Task: estimate the r²SCAN result for TiVAl6 in #123.
Answer: absolute value of the nuclear quadrupole coupling constant of vanadium 3.10 MHz and highest-frequency V NQR line 0.665 MHz

Q: What does r²SCAN give for Zr2MnNi3 in #194?
A: The absolute value of the nuclear quadrupole coupling constant of manganese is 25.9 MHz, the highest-frequency Mn NQR line is 7.76 MHz, the electric field gradient V_zz at Ni is 1.26 ×10²¹ V/m², the (V_xx − V_yy)/V_zz at the Ni site is 0.83, the absolute value of the nuclear quadrupole coupling constant of nickel is 4.92 MHz and the highest-frequency Ni NQR line is 2.73 MHz.

Task: estimate the r²SCAN result for MgIr3Al2 in #123.
Answer: absolute value of the nuclear quadrupole coupling constant of aluminum 0.520 MHz and highest-frequency Al NQR line 0.156 MHz

Q: What does r²SCAN give for MgGeP2 in #115?
A: The absolute value of the nuclear quadrupole coupling constant of germanium is 3.58 MHz, the highest-frequency Ge NQR line is 0.596 MHz, the electric field gradient V_zz at P is -11.8 ×10²¹ V/m² and the (V_xx − V_yy)/V_zz at the P site is 0.66.

Task: estimate the r²SCAN result for Sc4ZrPd in P4/mmm.
Answer: absolute value of the nuclear quadrupole coupling constant of palladium 63.1 MHz and highest-frequency Pd NQR line 18.9 MHz

Task: estimate the r²SCAN result for CuAlAsO in #129.
Answer: absolute value of the nuclear quadrupole coupling constant of aluminum 8.13 MHz, highest-frequency Al NQR line 2.44 MHz, electric field gradient V_zz at As -12.4 ×10²¹ V/m², (V_xx − V_yy)/V_zz at the As site 0.00, absolute value of the nuclear quadrupole coupling constant of arsenic 93.6 MHz and highest-frequency As NQR line 46.8 MHz

Task: estimate the r²SCAN result for SrTiTeO6 in #149.
Answer: absolute value of the nuclear quadrupole coupling constant of oxygen 5.61 MHz and highest-frequency O NQR line 1.67 MHz

Q: What does r²SCAN give for ordered Mg0.5Zn1.5Cu in #63?
A: The absolute value of the nuclear quadrupole coupling constant of copper is 17.7 MHz and the highest-frequency Cu NQR line is 8.92 MHz.